Simulation summary

Calculations on a Zn atom (bonded to 4 O; 3.55 Å from the defect) at an O vacancy (charge 0; the missing O was bonded to 3 In and 1 Zn; nearest metals Zn at 1.6 Å, In at 2.0 Å, In at 2.3 Å, In at 2.5 Å and Zn at 3.0 Å) in amorphous InGaZnO4 with DFT-r2SCAN (remark: such values missed their lab check; a learned potential made the glass) yield a zinc-67 quadrupolar coupling C_Q of -12.9 MHz and an electric field gradient asymmetry parameter of 0.45.